formula	space group	theory	E_f [eV/atom]
La3AsO	Pm-3m	r²SCAN+rVV10	-1.74
IrTi	Cmmm	DFT (r2SCAN)	-0.96